According to transition-state theory on r2SCAN+rVV10, the reaction [C2H5S]* + MoCl5 → Cl* + [C2H5S]MoCl4* at a full inhibitor layer of ethanethiol (bound by EtSH → C2H5S* + ½ H2; 5.0 per nm²) on clean TiN(100) surface (1.78 nm² supercell, gas pressure 10 Pa) (remark: not checked against measurements; from a constrained structure, not a true saddle; in the adsorbed product the ligand only bridges to the surface; its electronic state is in doubt; no saddle was found; other bonds change too; the adsorbed precursor is ionized, so this holds only at about one per cell; the product can fall back, so it assumes a further step that takes 1 s; with estimated vibrations) has a log10 of the net rate per site in s⁻¹ at 250 °C, ignoring competing reactions of 4.1, a log10 of the net rate per site in s⁻¹ at 400 °C, ignoring competing reactions of 3.9 and a log10 of the net rate per site in s⁻¹ at 550 °C, ignoring competing reactions of 0.7. According to rev-vdW-DF2//r2SCAN+rVV10, the reaction RuCp2 → Ru(C5H5)* + C5H5* (RuCp2 = bis(cyclopentadienyl)ruthenium) on adsorbate-free (010) face of NiSi (Miller indices referred to the Pnma cell with b shortest) (supercell area of 1.13 nm²) (remark: r2SCAN+rVV10 missed its lab check on barriers; a higher saddle may lie on the way; a structure isn't fully relaxed; crowded by its periodic images; the path was followed in a higher electronic state; the slab has a lower form) has an ETS relative to the separated reactants of -0.55 eV. At the transition-state theory on rev-vdW-DF2//r2SCAN+rVV10 level, the reaction [C6H6N]* + Ru(acac)2(CO)2 → acac* + [C6H6N]Ru(acac)(CO)2 (Ru(acac)2(CO)2 = bis(acetylacetonato)dicarbonylruthenium) at a full inhibitor layer of aniline (bound by aniline → C6H6N* + ½ H2; 5.4 per nm²) on clean Cu(111) (1.48 nm² supercell, gas pressure 10 Pa) (remark: not checked against measurements; a surface atom is drawn up, over an unknown barrier; from a constrained structure, not a true saddle; with estimated vibrations) shows an Arrhenius parameter Ea for the rate constant from the adsorbed state at 250 °C of 2.96 eV, a log k (base 10, k in s⁻¹) for the surface reaction from the adsorbed state at 250 °C of -15.7 and a lg of the reactive collision probability at the surface at 250 °C of -31.0. According to transition-state theory on rev-vdW-DF2//r2SCAN+rVV10, MoCl5 adsorbed on a full inhibitor layer of benzoic acid (bound by PhCOOH + OH* → C7H5O2* + H2O; 4.5 per nm²), less one molecule per cell, on amorphous Al2O3 surface bearing 7.2 OH groups per nm² (supercell area of 1.11 nm²) (remark: not checked against measurements; one patch of a glass that a learned potential made; the slab has a lower form; with estimated vibrations) has an Arrhenius Ea for molecular desorption at 400 °C of 0.55 eV, a base-10 logarithm of the rate constant for desorption of the intact molecule in s⁻¹ at 250 °C of 11.2, a base-10 logarithm of the rate constant for desorption of the intact molecule in s⁻¹ at 400 °C of 12.4 and a base-10 logarithm of the rate constant for desorption of the intact molecule in s⁻¹ at 550 °C of 13.2. At the r2SCAN+rVV10 level, the reaction MoO(OH)(acac)2* + H2 → (MoO(OH)(acac)2·H2)* (with its H-H bond parted) on AlN(0001), with NH2 on three in four of the top Al atoms and NH3 on the rest, carrying the product of N-H* + MoO2(acac)2 → N-MoO(OH)(acac)2* (supercell area of 1.00 nm²) (remark: not checked against measurements; its electronic state is in doubt; the path was followed in a higher electronic state; the polar slab has an unscreened field; the precursor's own reaction is doubtful; the reference surface relaxed to a lower form) shows a final-state energy with products adsorbed, relative to reactants at infinite separation of 0.07 eV. According to optB88-vdW//r2SCAN+rVV10, the reaction C4H12NSi* → CH3* + C3H9NSi* at a full inhibitor layer of (dimethylamino)trimethylsilane (bound by SiMe3(NMe2) → SiC4H12N* + CH3*; 1.1 per nm²) on clean tungsten-terminated WC(0001) (supercell area of 0.88 nm²) (remark: r2SCAN+rVV10 missed its lab check on layers' densities and losses) has a barrier height of 0.87 eV. At the optB88-vdW//r2SCAN+rVV10 level, the reaction [C5H4N]* + HfCl4 → Cl* + [C5H4N]HfCl3* at a full inhibitor layer of pyridine (bound by pyridine → C5H4N* + ½ H2; 5.2 per nm²) on bare cubic-phase TaN(100) with a distortion (supercell area of 1.54 nm²) (remark: not checked against measurements; from a constrained structure, not a true saddle; the ideal slab's distortion is peculiar to this cell; the reference layer relaxed to a lower form) shows an ETS relative to the separated reactants of 3.67 eV. According to transition-state theory on optB88-vdW//r2SCAN+rVV10, HfCl4 adsorbed on a full inhibitor layer of (dimethylamino)trimethylsilane (bound by SiMe3(NMe2) + H* → SiC3H9* + C2H7N; 3.3 per nm²) on Si0.5Ge0.5(100) with Si–Ge dimers each carrying OH on the Si and H on the Ge, the OH alternating sides along the row (supercell area of 1.22 nm²) (remark: not checked against measurements; one random arrangement of the alloy; with estimated vibrations) has a base-10 logarithm of the rate constant for desorption of the intact molecule in s⁻¹ at 150 °C of 12.2 and a base-10 logarithm of the rate constant for desorption of the intact molecule in s⁻¹ at 250 °C of 13.0. At the r2SCAN+rVV10 level, the reaction HfCl4 → HfCl3* + Cl* at a full inhibitor layer of aniline (bound by aniline → C6H6N* + ½ H2; 2.4 per nm²) on clean Ta(110) (supercell area of 1.23 nm²) (remark: an unconfirmed saddle) shows a transition-state Bader charge of the reacting Ta atom of 0.31 e, a transition-state Bader charge of the reacting Hf atom of 2.36 e and a transition-state Bader charge of the reacting Cl atom of -0.72 e. According to transition-state theory on rev-vdW-DF2//r2SCAN+rVV10, the reaction N-H* + Cu(dmap)2 → N-Cu(dmap)* + Hdmap (Cu(dmap)2 = bis(1-dimethylamino-2-propoxo)copper) on amorphous Si3N4 with 4.3 NH2 and 4.3 NH per nm² (2.33 nm² cell, gas at 10 Pa) (remark: not checked against measurements; its edge-sharing tetrahedra may be unusually reactive; one patch of a glass that a learned potential made; the slab has a lower form) has an Arrhenius activation energy for product desorption into the gas phase at 250 °C of 0.81 eV and a 250 °C desorption rate constant of the gaseous product, as log10(k/s⁻¹) of 12.0. At the r2SCAN+rVV10 level, the reaction Ru(cymene)(chd·H)* + H2 → RuH(cymene)* + chd·H2 on amorphous SiO2 with 4.1 OH per nm², carrying the product of O-H* + Ru(cymene)(chd) → O-Ru(cymene)(chd·H)* (1.45 nm² cell) (remark: a structure isn't fully relaxed; one patch of a glass that a learned potential made; the precursor's own reaction is doubtful; the slab has a lower form) shows a Ru–H bond length of the newly formed bond in the product of 1.57 Å. According to transition-state theory on optB88-vdW//r2SCAN+rVV10, triethylaluminium adsorbed on a full inhibitor layer of butanethiol (bound by BuSH → C4H9S* + ½ H2; 6.1 per nm²), less one molecule per cell, on clean W(110) (1.48 nm² supercell, gas pressure 10 Pa) (remark: not checked against measurements; its electronic state is in doubt; the reference layer relaxed to a lower form; with estimated vibrations) has a log10 of the equilibrium site occupancy (fraction of sites) by the intact molecule at 250 °C, neglecting reactions of -7.1. At the r2SCAN+rVV10 level, (2,4-dimethylpentadienyl)(ethylcyclopentadienyl)ruthenium adsorbed on a full inhibitor layer of ethanol (bound by EtOH → C2H5O* + ½ H2; 5.7 per nm²) on clean Ru(0001) (supercell area of 1.57 nm²) shows a shortest H···H distance between the molecule and an inhibitor of 2.19 Å, an elevation of the precursor's Ru above the highest non-hydrogen atom of the undisturbed layer of 3.2 Å and a net molecular charge in the adsorbed state (Bader partitioning) of 0.00 e. At the HSE06-D3(BJ)//r2SCAN+rVV10 level, the reaction C5H13O3Si* + H2O → C5H14O3Si + OH* at a full inhibitor layer of trimethoxy(propyl)silane (bound by Si(nPr)(OMe)3 + H* → SiC5H13O2* + CH4O; 2.0 per nm²) on W native oxide, modeled as a-WO3 with 4.1 OH/nm² (supercell area of 1.46 nm²) (remark: r2SCAN+rVV10 missed its lab check on layers' densities and losses; a higher saddle may lie on the way; one patch of a glass that a learned potential made) shows an Ea from the adsorbed state of 1.54 eV and an ETS relative to the separated reactants of 1.25 eV. At the transition-state theory on rev-vdW-DF2//r2SCAN+rVV10 level, the reaction Ru(chd)(CO)3 → Ru(CO)3* + chd* (Ru(chd)(CO)3 = tricarbonyl(1,3-cyclohexadiene)ruthenium) on clean Co(0001) (0.84 nm² supercell, gas pressure 10 Pa) (remark: this method missed its lab check on sticking probabilities; crowded by its periodic images; from a constrained structure, not a true saddle; the product can fall back, so it assumes a further step that takes 1 s; with estimated vibrations) shows a log10 of the net rate per site in s⁻¹ at 150 °C, ignoring competing reactions of 1.1, a log10 of the net rate per site in s⁻¹ at 250 °C, ignoring competing reactions of 1.6, a log10 of the net rate per site in s⁻¹ at 350 °C, ignoring competing reactions of 1.7 and a log10 of the net rate per site in s⁻¹ at 450 °C, ignoring competing reactions of 1.8. According to optB88-vdW//r2SCAN+rVV10, the reaction Ru(tmm)(CO)3 → C7H5O3Ru* + H* (by C-H scission; Ru(tmm)(CO)3 = tricarbonyl(trimethylenemethane)ruthenium) at a full inhibitor layer of acetic acid (bound by AcOH → C2H3O2* + ½ H2; 7.2 per nm²), less one molecule per cell, on clean Pt(111) (supercell area of 1.67 nm²) (remark: not checked against measurements) has a final-state energy with products adsorbed, relative to reactants at infinite separation of 1.30 eV.